With HSE06-D3(BJ)//r²SCAN+rVV10 with a ωB97M-V cluster correction, we obtain for the reaction O-SiHMe2* + NH3 → O-SiMe2(NH2)* + H2 (co-reactant's ligand exchange; following O-H* + SiH2Me2 → O-SiHMe2* + H2; the grafted Si is bonded to one O of the surface) on α-cristobalite SiO₂(101) with a single-silanol density of 4.9 nm⁻² (simulation box cross-sectional area: 1.63 nm2) (remark: not checked against measurements) an adsorption energy before reaction (negative if bound) of -0.68 eV, a reaction energy (from the separated reactants to the separated products) of -0.86 eV, a reaction energy (from the separated reactants to the adsorbed products, before desorption) of -0.93 eV and a desorption energy of the gaseous product of 0.07 eV.

Calculations on the etch step (*N)2(*NH)SiCl + H2O(g) → (*N)2SiCl(OH)···*NH2 (H2O adding across the Si-N back bond (to *NH)) on β-Si₃N₄(0001) slab covered with 6.0 Cl/nm² and 6.0 NH/nm² (simulation box with 1.50 nm² in-plane area) with rev-vdW-DF2//r²SCAN+rVV10 (remark: not checked against measurements) yield an adsorption energy before reaction (negative if bound) of -0.15 eV and a reaction energy (from the separated reactants to the product, at the best site found) of 1.40 eV.